Computed values

Within r2SCAN, BiY4P2Se (space group P2/m, monoclinic) is found to have an average volume per atom of 25.2 Å³ per atom.